DFT results

cobalt ruthenium palladium silicide (CoRu₃Pd₄Si₄) in I4̄2m, #121 | PET-OMat-S (machine-learned potential) | elastic Debye temperature: 285.1 K
niobium molybdenum nitride (Nb₃Mo₃N₄) in P4mm, #99 | PET-OMat-S (machine-learned potential) | bulk modulus: 293 GPa
Mg₈Ir₂MnCu intermetallic in P422, #89 | PBEsol (remark: not the ground state) | density of states within about 0.4 eV of the Fermi level: 0.525 states/eV per atom | spin polarisation near the Fermi level: -35.45 % | shear modulus (Hill average): 28.29 GPa | Young's modulus (Hill average): 74.78 GPa | highest zone-centre vibration of the computed cell: 303.6 cm⁻¹ | largest spin moment on one atom: 3.603 μB
CsAgI2 in P4/nmm | LDA | calculated smallest direct gap: 1.863 eV
BaB₂GeO₆ in R3̄, #148, -1.5% uniaxial strain along [0001] | r2SCAN | calculated smallest direct gap: 5.054 eV
B₅AlP₄As₂ in P3m1, #156 | r2SCAN | density of states within about 0.4 eV of the Fermi level: 0.055 states/eV per atom
sodium silver titanium fluoride (NaAgTiF₆) in P312, #149 | BEEF-vdW | elastic constant C33: 40.42 GPa | elastic constant C44: 8.00 GPa | Poisson's ratio (Hill average): 0.352 | longitudinal speed of sound in a polycrystal: 3.549 km/s | transverse speed of sound in a polycrystal: 1.696 km/s | elastic Debye temperature: 226.5 K
In₂Si₂S₃O₃ in P1, #1 | r²SCAN+D3(BJ)-ATM | mean electron mass: 0.53 m_e
BaCu2Si in R-3m | HSE06 | calculated band gap: 0.00 eV
Sc₂SbTe in P4/mmm, #123 | PET-OMat-S (machine-learned potential) | shear modulus (Hill average): 31.66 GPa | Young's modulus (Hill average): 81.64 GPa | energy relative to the R-3m structure: 9.35 meV/atom | Poisson's ratio (Hill average): 0.289 | longitudinal speed of sound in a polycrystal: 4.397 km/s | transverse speed of sound in a polycrystal: 2.395 km/s
TiTa₃ intermetallic in Cmcm, #63 | LDA | density of states within about 0.2 eV of the Fermi level: 1.653 states/eV per atom
ScSH in P-6m2 | r2SCAN | volume: 12.5 Å³/atom
Ti2SnN in R3m | PBEsol | elastic constant C13: 108.8 GPa | elastic constant C33: 285.7 GPa | elastic constant C44: 95.50 GPa | Drude plasma energy (mean over directions): 4.510 eV | Drude plasma energy (in the basal plane): 5.199 eV | Drude plasma energy (along c): 2.637 eV
magnesium lead tin telluride (Mg₂PbSnTe₄) in Pmm2, #25 | PBEsol | bulk modulus: 47 GPa
PbO2 in C2/m | SCAN | calculated band gap: 0.00 eV; vs experimental value: PbO2 (β, P42/mnm): optical gap = 1.7 eV
Cu₂CdSnS₂Te₂ in Fmm2, #42, at 2 GPa | PBEsol | volume: 24.0 Å³/atom